Computed values

formula; space group; system; functional; remark; ⁷⁵As nuclear quadrupole coupling constant [MHz]; Voronoi atomic spin population ρ [electrons]
zinc-blende GaAs; F-43m; vacancy of Ga next to interstitial H, charge 0, spin 1, about Cs symmetry, nucleus: As with 4 Ga at 2.45 to 2.48 Å, 4.08 Å from the atom with the most spin, mean of 2 alike; DD-PBE0 on HSE06 geometries; the ground state is unsure; 12.8; 0.044